First-principles data

## rhombohedral Rh (rhodium) in R-3m
HSE06 results
lowest Γ-point phonon frequency excluding acoustic modes (imaginary reported as negative): 111.9 cm^-1